Computed values

cubic RhPSe (P2$_{1}$3) by r2SCAN meta-GGA -> C11 346 GPa, C12 65.9 GPa, C44 85.4 GPa
monoclinic SnGe$_{3}$Se$_{4}$ (Pm) by r2SCAN+rVV10 and r2SCAN -> C11 36.6 GPa, C12 33.9 GPa, C13 11.8 GPa, C22 86.2 GPa, C23 11.5 GPa, C33 50.3 GPa
monoclinic LiKSi$_{2}$O$_{5}$ (P2$_{1}$) by r2SCAN meta-GGA -> C44 50.4 GPa, C55 22.3 GPa, C66 37.2 GPa, C15 8.8 GPa, C25 -2.2 GPa, C35 1.4 GPa
tetragonal NbTaScO$_{6}$ (P4$_{2}$nm) by r2SCAN and HSE06 -> C11 288 GPa, C12 199 GPa, C13 168 GPa, C33 368 GPa, C44 92.9 GPa, C66 210 GPa
Na3VO4·3H2O (R3) by r2SCAN meta-GGA -> C11 77.4 GPa, C12 27.3 GPa, C13 30.1 GPa, C33 95.8 GPa, C44 28.4 GPa, C14 1.9 GPa
PdF4 (Fdd2) by r2SCAN meta-GGA -> C11 74.4 GPa, C12 51.1 GPa, C13 22.0 GPa, C22 96.0 GPa, C23 32.4 GPa, C33 35.4 GPa
zinc blende GeSi (F$\bar{4}$3m) by r2SCAN meta-GGA -> C11 150 GPa, C12 52.5 GPa, C44 77.1 GPa
Ba2LaAlS5 (Cmc21) by r2SCAN+rVV10 and r2SCAN -> C11 96.8 GPa, C12 30.5 GPa, C13 33.7 GPa, C22 55.6 GPa, C23 34.4 GPa, C33 59.1 GPa
orthorhombic Bi$_{2}$ZnCaBa (Cmc2$_{1}$) by r2SCAN+rVV10 and r2SCAN -> C11 80.9 GPa, C12 32.8 GPa, C13 19.6 GPa, C22 68.3 GPa, C23 15.2 GPa, C33 57.2 GPa
orthorhombic NH$_{4}$LiBeF$_{4}$ (Pna2$_{1}$) by r2SCAN meta-GGA -> C11 54.4 GPa, C12 23.6 GPa, C13 32.1 GPa, C22 49.7 GPa, C23 29.1 GPa, C33 55.7 GPa
hexagonal AgCaSb (P6$_{3}$mc) by r2SCAN+rVV10 and r2SCAN -> C11 116 GPa, C12 56.9 GPa, C13 29.6 GPa, C33 80.5 GPa, C44 37.7 GPa
α-WLa$_{2}$O$_{6}$ by r2SCAN meta-GGA -> C44 43.8 GPa, C55 59.9 GPa, C66 41.0 GPa
monoclinic ScMnF$_{7}$ (P2$_{1}$) by r2SCAN+U and HSE06 -> C11 81.2 GPa, C12 26.5 GPa, C13 25.4 GPa, C22 99.8 GPa, C23 27.9 GPa, C33 139 GPa
hexagonal Cr$_{2}$CuAgO$_{4}$ (P$\bar{6}$m2) by r2SCAN+U and HSE06 -> C11 245 GPa, C12 81.7 GPa, C13 118 GPa, C33 454 GPa, C44 20.1 GPa
monoclinic In$_{2}$MnSe$_{2}$S$_{2}$ (C2) by r2SCAN+rVV10 and PBEsol+U -> C44 25.0 GPa, C55 8.5 GPa, C66 24.3 GPa, C15 -0.9 GPa, C25 -0.4 GPa, C35 0.6 GPa
monoclinic HfSrGe$_{2}$O$_{7}$ (C2) by r2SCAN meta-GGA -> C46 20.4 GPa